First-principles data

compound  space group  system  functional  remark  result
4H-carborundum  -  Ta_C, 4H polytype, quasi-cubic (k) C site, charge +1, Ta relaxed off the site, no free-carrier scattering, averaged over directions  HSE06 (partly with r²SCAN force constants) + T-matrix and Boltzmann transport  the same calculation in r2SCAN missed its lab check on dopants that give free carriers; the defect's scattering is probably a little low; rough, as it's largely extrapolated to long waves; from a small supercell, whose images affect the defect strongly  phononic thermal conductivity at room temperature with 1 × 10²¹ defects per cubic centimetre 30.8 W/m-K
MgO  Fm-3m  Br on O's site, charge +1, no free-carrier scattering, 1e20 defects/cm³  PBEsol (partly with r²SCAN force constants) + T-matrix and Boltzmann transport  the same calculation in r2SCAN missed its lab check on dopants that give free carriers  lattice thermal conductivity at room temperature with defect scattering from the mass difference only 45.1 W/m-K
wurtzite aluminium nitride  -  Mo_i, neutral, averaged over directions  PBEsol (partly with r²SCAN force constants) + T-matrix and Boltzmann transport  the same calculation in r2SCAN missed its lab check; from a small supercell, whose images affect the defect strongly  κ_ph (T = 300 K, n_def = 1 × 10¹⁷ cm⁻³) 312 W/m-K; lattice thermal conductivity at room temperature for a defect concentration of 1 × 10¹⁸ cm⁻³ 304 W/m-K; lattice thermal conductivity κ_l (300 K, 1e19 defects/cm³) 248 W/m-K; κ_L at room temperature with 1 × 10²⁰ defects/cm³ 111 W/m-K; phononic thermal conductivity at room temperature with 1 × 10²¹ defects per cubic centimetre 32.2 W/m-K
wurtzite GaN  P63mc  Cd on Ga's site, charge -1, no free-carrier scattering, 1e20 defects/cm³  PBEsol (partly with r²SCAN force constants) + T-matrix and Boltzmann transport  the same calculation in r2SCAN missed its lab check on dopants that give free carriers; the defect's scattering is probably a little low  lattice thermal conductivity perpendicular to the c axis at room temperature 118 W/m-K; phonon thermal conductivity parallel to the c-axis at room temperature 116 W/m-K